Calculations on SiBr2CH3 adsorbed on Si-terminated Mo5Si3(110) with r²SCAN+rVV10//rev-vdW-DF2 (remark: the same calculation in rev-vdW-DF2 missed its lab check) yield a formation energy with CH4(g), SiH4(g), HBr(g) and H2(g) as reference species of -2.62 eV. With rev-vdW-DF2, we obtain for the reaction Ru(EtCp)(dmpd)* → Ru(dmpd)* + (EtCp)* on Ru(10-15) precovered with 5.9 NH per nm² (1.69 nm² cell, dmpd: 2,4-dimethylpentadienyl) (remark: this method missed its lab check on clean surfaces' barriers; the barrier may be far too high, as the path may not begin at the reactant's lowest pose; the saddle has no imaginary mode on a rigid slab; the layer rearranges into a higher form than its reference, and a lower one may exist; the search may have missed a lower arrangement of the layer) an E_TS − E(gas-phase reactant) of -1.63 eV. Calculations on the reaction H2O2* → 2 OH* on Rh(111) precovered with 1.3 hfac per nm² (1.57 nm² cell, hfac: hexafluoroacetylacetonate) with r²SCAN+rVV10//rev-vdW-DF2 (remark: not checked against measurements; an adsorbed state may be short-lived; the slab's lower magnetic state isn't used) yield a surface reaction energy ΔE, each adsorbate in its own cell of -3.05 eV. Calculations on a loss peak (mostly the O-H stretch of OH bonded to Ga and In) in the infrared difference spectrum (after less before, reacting groups only, field normal to the surface, 20 cm-1 line width) of the step O-H* + O-HfCl3* → (O)2HfCl2* + HCl (earlier: HfCl4 binds at O-H and loses Cl as HCl) on a-InGaZnO4 with 6.9 surface OH sites per nm² (simulation cell of 1.2 nm²) with r²SCAN+rVV10 (remark: such values missed their lab check in r2SCAN+rVV10; one small patch, and a learned potential made the glass; the product may have lower forms) yield a ν̃_harm of 3781 cm⁻¹. With r²SCAN+rVV10, we obtain for the 180-degree domain wall lying in (010) in ferroelectric Pca21 HfO2 (tetragonal mode not reversed, polar layers shifted ½ cell, strain ⊥ P: +1.5% along a, 0% along b) (remark: not checked against measurements) an areal energy density of the domain wall of 386.1 mJ/m², a coherent domain-wall motion barrier per step, with O kept in its cation tetrahedron of 26.0 mJ/m², a cross-wall polarization change (O staying in its cation tetrahedron) of 102.2 μC cm⁻² and an interfacial expansion normal to the DW of 10 pm. Calculations on interstitial H in rutile GeO2 [P42/mnm] (charge +1) with HSE06 (partly with r²SCAN force constants) + T-matrix (remark: not checked against measurements; the defect's scattering is probably a little low; a charged defect's resonance can depend on the cell's size) yield a frequency of the lowest phonon-scattering resonance, sharp or broad, determined from scattering phase shifts of 9.5 THz. With r²SCAN-D4//ωB97X-D3(BJ), we obtain for the gas-phase protolysis Ru(C2H5)Cp(CO)2 + CH3CH2OH → Ru(CH3CH2O)Cp(CO)2 + C2H6 (remark: the same calculation in ωB97M-V missed its lab check on transition metals' reaction enthalpies) a H(products) − H(reactants) at 298 K of -2.7 kJ mol⁻¹. Calculations on cleavage along the (100) plane of V [Im-3m] (cleaved between atomic layers spaced 1.49 Å apart) with r²SCAN (remark: not checked against measurements; r2SCAN probably overstates the clean faces' magnetism) yield a relaxed cleavage energy (sum over both faces, 1×1 cell) of 5.09 J/m², a rigid W_sep (both faces together, unrelaxed) of 5.24 J/m², a maximum traction under rigid separation of 26.4 GPa, a critical opening δ_c at peak cohesive stress of 0.8 Å and a rigid decohesion energy per bond crossing the cleavage plane of 0.49 eV.